{"formula": "(100)-oriented Si1 Sn1 surface", "sg": "Pmna", "case": "4.2 Å film with H-terminated surfaces", "xc": "r2SCAN+rVV10", "surface energy referenced to the bulk and molecular H₂ [J/m^2]": 0.323}
{"formula": "(010)-oriented Ge5 Si1 surface", "sg": "P2₁/m", "case": "8.0 Å film with H-terminated surfaces", "xc": "SCAN", "remark": "doubtful: it includes the strain energy of another functional's geometry", "surface energy referenced to the bulk and molecular H₂ [J/m^2]": 0.323}
{"formula": "(110)-oriented Ge5 Sn1 surface", "sg": "Cmc2₁", "case": "12.3 Å film with H-terminated surfaces", "xc": "MACE-MPA-0 (machine-learned potential)", "surface energy referenced to the bulk and molecular H₂ [J/m^2]": 0.358}
{"formula": "SnGe2", "sg": "Imma", "case": "(110) surface, 6.0 Å film, hydrogen-capped", "xc": "r2SCAN+rVV10", "remark": "doubtful: it includes the strain energy of another functional's geometry", "surface energy referenced to the bulk and molecular H₂ [J/m^2]": 0.475}